{"formula": "Ti2Ag2ZnF14", "sg": "C2/m", "case": "on the lattice of Zr2Ag2ZnF14", "xc": "HSE06 hybrid DFT", "calculated minimum vertical band gap [eV]": 1.249}
{"formula": "CdLiLaAs2", "sg": "P3m1", "case": "biaxial ε_∥ = +1.5%, (0001) plane", "xc": "DSH", "calculated minimum vertical band gap [eV]": 1.532}